{"formula": "NNi₆Pd₂", "sg": "Fm-3m", "case": "(111) facet, 12.7 Å film", "xc": "BLYP", "work function [eV]": 4.61}
{"formula": "SbSc₂Se", "sg": "P-6m2", "case": "(11-20) facet, 3.9 Å film", "xc": "r2SCAN+SOC", "work function [eV]": 4.26}
{"formula": "Mo2ReS4Se2", "sg": "Cm", "case": "sheet, 1 layer", "xc": "optB88-vdW", "work function [eV]": 4.21}
{"formula": "Ca₃Ga₄Ni₂", "sg": "C2/m", "case": "(010) facet, 8.6 Å film", "xc": "mBEEF", "work function [eV]": 3.54}
{"formula": "Au₂Nb", "sg": "P6/mmm", "case": "(11-20) facet, 9.2 Å film", "xc": "rev-vdW-DF2", "work function [eV]": 5.36}
{"formula": "CaPt2GeSi", "sg": "P4/nmm", "case": "(100) surface, 10.6 Å film", "xc": "vdW-DF3-opt2", "work function [eV]": 4.32}
{"formula": "Ag₃F₂Se", "sg": "Immm", "case": "(010) facet, 7.7 Å film", "xc": "HSE", "remark": "doubtful", "work function [eV]": 5.35}
{"formula": "ZrAu2Al2", "sg": "P4/nmm", "case": "(100) surface, 8.1 Å film", "xc": "v2-sregTM", "work function [eV]": 4.55}
{"formula": "AuPd₂Zn", "sg": "Fm-3m", "case": "(110) facet, 4.4 Å film", "xc": "GGA-PBEsol", "work function [eV]": 5.13}
{"formula": "VRu3", "sg": "P63/mmc", "case": "(10-10) surface, 14.0 Å film", "xc": "GGA-PBEsol", "work function [eV]": 4.81}
{"formula": "Hf₂NbS₈Sn", "sg": "P2/m", "case": "sheet, 1 layer", "xc": "r2SCAN+D3(BJ)", "work function [eV]": 5.58}
{"formula": "C₃Ta₂Ti₂", "sg": "C2/m", "case": "(001) facet, 10.4 Å film", "xc": "rMS-RPBEl", "work function [eV]": 3.03}
{"formula": "FeNaP", "sg": "P4/nmm", "case": "(100) facet, 11.3 Å film", "xc": "GGA-PBEsol", "work function [eV]": 3.48}
{"formula": "La2Ni3Ge", "sg": "P-6m2", "case": "(11-20) surface, 6.1 Å film", "xc": "HSE", "work function [eV]": 3.38}
{"formula": "BaGePd₂", "sg": "P6₃/mmc", "case": "(11-20) facet, 8.8 Å film", "xc": "vdW-DF3-opt1", "work function [eV]": 3.40}
{"formula": "NiYb", "sg": "Pnma", "case": "(010) facet, 9.7 Å film", "xc": "BEEF-vdW", "work function [eV]": 3.47}